Simulation summary

Task: estimate the MS2 result for Fe4HfSi3 [P4/mmm].
Answer: heat of formation -0.47 eV/atom